DFT results

Formula, Functional, Bulk modulus B_0 [GPa]
Nowotny–Juza ZnLiAs, r2SCAN, 61